DFT results

According to r²SCAN+D3(BJ), RbGaPH in P6₃mc, hexagonal (remark: doubtful: it includes the strain energy of another functional's geometry) has a formation enthalpy of -0.49 eV atom⁻¹. At the GGA-PBEsol level, Ti₂ZnGe in P4/mmm, tetragonal shows a formation enthalpy of -0.46 eV atom⁻¹. At the GGA-PBEsol level, ZrTi₃N₄O₂ in Amm2, orthorhombic (remark: doubtful: it relaxed to a cell whose proportions differ from the given one's by over 8%) shows a formation enthalpy of -2.05 eV atom⁻¹. At the r²SCAN level, Ba₂SrO₃ in Cmcm, orthorhombic shows a formation enthalpy of -2.78 eV atom⁻¹. At the r²SCAN level, HfTiSi₂C₄ in P3m1, trigonal shows a formation enthalpy of -0.19 eV atom⁻¹. According to MACE-MPA-0 (machine-learned potential), SnZrSi2O7 in C2 has a formation enthalpy of -2.79 eV atom⁻¹. At the r²SCAN level, ordered Mg₀.₅Zn₀.₅S in P-4m2, tetragonal shows a formation enthalpy of -1.30 eV atom⁻¹. At the optB88-vdW level, AgCd₂InSe₄ in I-42m, tetragonal shows a formation enthalpy of -0.50 eV atom⁻¹. At the LAK level, AcLaTl₂SeS₃ in Pm, monoclinic (remark: doubtful: it includes the strain energy of another functional's geometry) shows a formation enthalpy of -1.80 eV atom⁻¹. At the GGA-PBEsol level, BaGa₂As₂ in R-3m, rhombohedral shows a formation enthalpy of -0.61 eV atom⁻¹. According to PET-OMAD-S (machine-learned potential), W₃PN₂ in R32, rhombohedral has a formation enthalpy of -0.13 eV atom⁻¹. According to RPA@PBEsol, Pd₂AgGa₂ in P-3m1, trigonal (remark: doubtful: it includes the strain energy of another functional's geometry) has a formation enthalpy of -0.37 eV atom⁻¹. According to SevenNet-l3i5 (machine-learned potential), MnAg8 in I4/mmm (remark: not the ground state) has a formation enthalpy of 0.06 eV atom⁻¹. According to PET-OMAD-S (machine-learned potential), Cd₂Sn₂S₃Se in R3m, rhombohedral has a formation enthalpy of -0.48 eV atom⁻¹. According to SCAN+rVV10, ZrPdAl in P6₃/mmc, hexagonal has a formation enthalpy of -0.79 eV atom⁻¹. At the SevenNet-0 (machine-learned potential) level, Al₅N₂As₃ in R3m, rhombohedral shows a formation enthalpy of -0.48 eV atom⁻¹. According to r²SCAN, CmCo2 in Fd-3m (remark: not the ground state) has a formation enthalpy of -0.03 eV atom⁻¹. At the optB88-vdW level, SnGeTe4 in P-42c (remark: doubtful: it includes the strain energy of another functional's geometry) shows a formation enthalpy of -0.01 eV atom⁻¹. According to SCAN+rVV10, Y₂ScInN₄ in Pmmm, orthorhombic (remark: doubtful: it includes the strain energy of another functional's geometry) has a formation enthalpy of -1.55 eV atom⁻¹. According to PET-MAD-S 1.6 (machine-learned potential), Rb2LuScS4 in P-3m1 has a formation enthalpy of -2.09 eV atom⁻¹. According to HSE06, Hf6Al3CN2 in C2/m has a formation enthalpy of -0.98 eV atom⁻¹. At the HSE06 level, SrTiP2O8 in P-3 shows a formation enthalpy of -2.83 eV atom⁻¹. According to GGA-PBEsol, CsKPdGe₂ in P-6m2, hexagonal has a formation enthalpy of -0.04 eV atom⁻¹. According to RPA@r²SCAN, HfSeH₂ in I4mm, tetragonal has a formation enthalpy of -0.75 eV atom⁻¹. At the MS-PBEl level, CoNiCuAl₃ in P3m1, trigonal (remark: doubtful: it includes the strain energy of another functional's geometry) shows a formation enthalpy of -0.51 eV atom⁻¹. According to r²SCAN+rVV10, BaCuAgO2 in C2/c has a formation enthalpy of -1.43 eV atom⁻¹. At the GGA-PBEsol level, HfZr₂S₃Se₃ in P3m1, trigonal (remark: doubtful: it includes the strain energy of another functional's geometry) shows a formation enthalpy of -1.51 eV atom⁻¹. According to rMS-RPBEl, Ni₂Sn₃ in P6₃/mmc, hexagonal has a formation enthalpy of -0.25 eV atom⁻¹. According to GGA-PBEsol, calcium metatantalate in P4/mmm, tetragonal has a formation enthalpy of -3.06 eV atom⁻¹. According to rVV10, Pb₃Sn₃Se₄S₂ in P1, triclinic has a formation enthalpy of -0.51 eV atom⁻¹. At the SevenNet-0 (machine-learned potential) level, Ca₃AsF₃ in P2₁/m, monoclinic shows a formation enthalpy of -2.80 eV atom⁻¹. According to SCAN+rVV10, Rh₂AgIn in P4/mmm, tetragonal has a formation enthalpy of -0.04 eV atom⁻¹.